Within HSE12s, the (010) facet of radium sulfide RaS2 in C2/c, no. 15 (9.6 Å thick layer) (remark: doubtful: it includes the strain energy of another functional's geometry) is found to have a surface energy of 0.55 J/m2.
Within MS-PBEl, the (110) facet of Ta-Au-Cu compound TaAu2Cu in P4mm, no. 99 (10.1 Å thick layer) (remark: doubtful: it includes the strain energy of another functional's geometry) is found to have a surface energy of 1.67 J/m2.
The (110) facet of lanthanum ruthenium selenide La5RuSe4 in I4/m, no. 87 (13.4 Å thick layer) was studied in DFT-r2SCAN, where its surface energy equals 0.63 J/m2.
The (11-20) surface of Hg2Zn3Te5 in R3m (6.6 Å film) was studied in PET-OMAD-S (machine-learned potential), where its surface energy equals 0.24 J/m2.
The (11-20) facet of molybdenum cobalt silicide MoCo3Si5 in P3m1, no. 156 (3.8 Å thick layer) was studied in DFT (LDA) (remark: doubtful: it includes the strain energy of another functional's geometry), where its surface energy equals 2.39 J/m2.
The (10-11) facet of Au-In-Ga compound Au4InGa2 in R-3m, no. 166 (7.3 Å thick layer) was studied in DFT-HSE06 (remark: doubtful: it includes the strain energy of another functional's geometry), where its surface energy equals 0.52 J/m2.
Within DFT-HSE06, the (110) surface of Pd3CuGa2 in P4/mmm (6.6 Å film) (remark: doubtful: it includes the strain energy of another functional's geometry) is found to have a surface energy of 0.99 J/m2.
The (11-20) facet of Sc-Au-Ga compound ScAuGa in P63/mmc, no. 194 (6.6 Å thick layer) was studied in PET-OMat-S (machine-learned potential), where its surface energy equals 1.34 J/m2.
The (010) facet of Sr-Zn-Al compound Sr6Zn5Al in Cmmm, no. 65 (16.2 Å thick layer) was studied in PET-OMAD-S (machine-learned potential), where its surface energy equals 0.44 J/m2.
The (110) facet of Fe-Rh-Ga compound FeRh5Ga4 in P4/mmm, no. 123 (8.4 Å thick layer) was studied in DFT-PBEsol, where its surface energy equals 1.67 J/m2.
Within SCAN, the (10-10) facet of sodium iridium sulfide NaIrS2 in P-3m1, no. 164 (15.7 Å thick layer) (remark: doubtful: it includes the strain energy of another functional's geometry) is found to have a surface energy of 0.93 J/m2.
The (11-20) surface of IrAg2CuAl4 in P3m1 (10.5 Å film) was studied in DFT-HSE06 (remark: doubtful: it includes the strain energy of another functional's geometry), where its surface energy equals 1.33 J/m2.